Calculated properties

With DFT (r2SCAN), we obtain for tin-doped Si3Ge (P-4m2) containing 2.5×10²⁰ cm⁻³ of substitutional Sn_Si (0.694% of that sublattice) (ordered alloy, periodic array of neutral dopants, site beside 2 Si and 2 Ge, at the undoped r2SCAN lattice, site symmetry mm2) (remark: not checked against measurements; another form is close in energy, and other methods may prefer it) a fractional change in the c lattice constant if the supercell were relaxed of 0.100 %, a lattice strain perpendicular to the c axis upon cell relaxation of 0.101 %, a linear lattice strain per unit dopant concentration of 4.02 Å3 and a theoretical band gap change due to dopant-induced lattice strain alone of 0.007 eV. Calculations on the boron–cadmium neutral-atom pair in isolation (lowest electronic state obtained, classical binary collision, repulsive part of the potential only, energy in the centre-of-mass frame) with scalar-relativistic Hartree-Fock (remark: not checked against measurements) yield a transport cross section at 100 eV of 2.49 Å², a transport cross section at 300 eV of 1.42 Å², a transport cross section at 1000 eV of 0.660 Å² and a transport cross section at 3000 eV of 0.281 Å². With r2SCAN+rVV10, we obtain for tetragonal (P42/nmc) ZrO2 with Lu on 3.12% of the cation sites and Ta on 3.12% of the cation sites (stress-free, one quasi-random Zr30LuTaO64 cell) (remark: this method missed its lab check; functionals disagree widely) an average low-frequency dielectric constant at constant strain of 56.5, a minimum principal static dielectric constant (clamped, constant strain) of 19.0, an intermediate principal static dielectric constant (strain-clamped) of 73.0 and a highest principal static k value at fixed strain of 77.6. With PBE0-D3(BJ) on r2SCAN+rVV10 geometries, we obtain for the reaction Si-N + HBr → Si-Br + H-N of one molecule with one Si-N bond in hydrogenated amorphous silicon carbon nitride (SiCN:H) with 39 at.% H (model composition Si36N22C28H54) (one site chosen for a low-lying TS, bond length 1.76 Å, attacked Si neighbors: 1 H + 1 N + 2 C, leaving N neighbors: 3 Si, angles to the bond: 112°, 128°) (remark: the glass is a bond-switching model; the molecule is no longer intact at the start) a theoretical band gap E_g of the simulation cell (Γ point, pre-reactive complex) of 5.55 eV. With RPBE on PBEsol geometries, we obtain for bismuth replacing tungsten at the pure edge (1/2)⟨111⟩ dislocation in cubic W (tungsten) [Im-3m] (Burgers vector b = 1/2⟨111⟩, ξ = ⟨112⟩, glide on (110), linear defect density of 1 per 7.7 Å) (remark: the same calculation in r2SCAN missed its lab check) a segregation energy to the dislocation, sign chosen so that positive means attraction of 2.53 eV. Calculations on the aqueous cleavage of the Si-Si bond of Si(SiH3)2(OH)-SiH3 (a cluster model of silicon) by water (helped by F⁻) (3 further explicit waters, etchant at 1 mol/L, direct path with no adduct) with PBE0-D3(BJ)/SMD//B3LYP-D4 (remark: this method missed its lab check; the change with temperature is unreliable) yield a common logarithm of the transition-state theory (TST) rate per bond per second in 1 molar etchant at 80 °C of -1.7. Calculations on an In atom (bonded to 5 O at 2.07 to 2.21 Å) in a-InGaZnO4 model prepared by cooling at 3 K/ps (pristine structure from quench run 5) with LAK on r2SCAN geometries (remark: such values missed their lab check, which had only other elements; a learned potential made the glass) yield a ¹¹⁵In quadrupolar coupling constant C_Q of 273 MHz. With ωB97X-D3(BJ), we obtain for gaseous ZrF4(NMe3) (name: tetrafluoro(trimethylamine)zirconium) a stockholder (Hirshfeld) charge on Zr of 0.86 e, a Hirshfeld charge on each F atom of -0.28 e and a Hirshfeld charge on the trimethylamine ligand of 0.27 e. With transition-state theory on r2SCAN+rVV10, we obtain for the reaction N-H* + HfCpCl3 → N-HfCl3* + CpH (HfCpCl3 = trichloro(cyclopentadienyl)hafnium) on AlN(0001), with NH2 on three in four of the top Al atoms and NH3 on the rest (1.00 nm² cell, gas at 10 Pa) (remark: this method missed its lab check on sticking probabilities; the polar slab has an unscreened field; the saddle may be that of another motion; with estimated vibrations) a log10 of the prefactor of the reaction from the adsorbed state in s⁻¹ at 250 °C of 10.5 and a lg(k/s⁻¹) for the reaction starting from the adsorbed state, 250 °C of -4.5. Calculations on HI_ads + O_ads -> OH_ads + I_ads on NbSi2(10-12) (Si-terminated) with rev-vdW-DF2 (remark: the surface itself rearranges) yield a TS I···H distance (bond cleavage) of 1.76 Å, a transition-state H–O distance for the bond being formed of 1.46 Å, a ν‡ (magnitude of the imaginary frequency, fixed slab) of 241 cm-1, a net charge on the adsorbate at the saddle point (Bader partitioning) of -1.38 e and a zero-point vibrational energy correction to the forward reaction barrier of -0.03 eV. With PBEsol ΔSCF on r2SCAN+rVV10 geometries, we obtain for an N atom (in AlCl2H5HfN3; bonded to 2 H and Hf) of the adsorbed product of the step Hf-N-H* + AlCl3 → Hf-N-AlCl2* + HCl (earlier: HfCl4 binds at N-H and loses Cl as HCl, then NH3 replaces the grafted group's Cl with NH2, releasing HCl (three times)) on β-Si3N4(0001) surface with 6.0 NH2 and 6.0 NH groups per nm² (at a coverage of 0.67/nm²) (remark: its lab check passed, but had no case like this; the product may have lower forms) a BE(N 1s) relative to E_vac of the surface prior to adsorption (single-line experimental calibration) of 400.85 eV and a nitrogen 1s core-electron binding energy shift (ΔCEBE) from the same level in the substrate of 0.30 eV. Calculations on an O atom (in C5H13O2Si; bonded to C and Si; accepting an H bond from O; one of 2 alike) of the adsorbed product of the step O-H* + Si(nPr)(OMe)3 → O-Si(nPr)(OMe)2* + MeOH on OH-terminated α-cristobalite SiO2(101) bearing 4.9 single Si–OH groups per square nanometer (at a coverage of 0.61/nm²) with r2SCAN ΔSCF on r2SCAN+rVV10 geometries (remark: its lab check passed, but had no case like this; the product may have lower forms) yield a BE(O 1s) relative to E_vac of the surface prior to adsorption (single-line experimental calibration) of 538.34 eV, an oxygen 1s core-electron binding energy shift (ΔCEBE) from the same level in the substrate of 0.36 eV, an initial-state contribution to the O 1s core-level shift relative to the substrate peak of 0.36 eV and a final-state term of ΔE_B(O 1s) relative to the substrate peak of 0.00 eV. With ωB97M-V without VV10//ωB97X-D3(BJ), we obtain for gaseous MoH2F4 (name: tetrafluorodihydridomolybdenum) a net dipole moment of 1.32 D. Calculations on Si on Ge's site next to a vacancy of O in rutile GeO2 [P42/mnm] (charge +2, atom: O with 1 Si at 1.65 Å and 2 Ge at 1.89 Å, 1.7 Å from the defect) with DFT (r2SCAN) yield an O Bader charge q (ground state) of -1.45 e and an O Bader charge variation ΔQ with respect to the perfect lattice of -0.16 e. Calculations on the aqueous conversion of [Sn(C6H5O7)(H2O)]⁻ (distorted seesaw, singlet, ligand bound by 1 alcohol O and 2 carboxyl O, protonated at carboxyl O) to [Sn(C6H5O7)]⁻ (trigonal pyramidal, singlet, ligand bound by 1 alcohol O and 2 carboxyl O, protonated at carboxyl O) (balanced by liquid water; ligand, in any protonation state: citrate) with ωB97M-V/SMD//B3LYP-D4 with no outer waters (remark: not checked against measurements) yield a standard Gibbs free energy change at 25 °C of -9.7 kJ/mol. Calculations on the gas-phase reaction NbBr4 → NbBr3 + Br with ωB97M-V//PBE0-D3(BJ) (remark: not checked against measurements) yield a bond-breaking enthalpy at 298 K of 321.0 kJ/mol, a Gibbs free energy of reaction at 298 K and 1 bar of 277 kJ/mol, a Gibbs free energy of reaction at 500 K and 1 bar of 246 kJ/mol and a Gibbs free energy of reaction at 700 K and 1 bar of 215 kJ/mol.